{"compound": "orthorhombic InSc2Y3N6", "space_group": "Cmmm", "method": "DFT (PBEsol)", "harmonic mean of the directional hole effective masses [m0]": 0.414}
{"compound": "Pt5Cd", "space_group": "P4/mmm", "method": "MACE-MPA-0 (machine-learned potential)", "mean atomic volume [Å3/atom]": 16.2}